DFT results

When a sheet of HfPt$_{2}$Se$_{6}$ (space group C2/m, no. 12) (number of layers: 2) is calculated with PBE+D3(BJ), the average nearest-neighbour interatomic distance is 2.541 angstrom, the z$_{max}$ − z$_{min}$ of the atomic positions is 9.187 angstrom and the mean interlayer distance is 5.598 angstrom.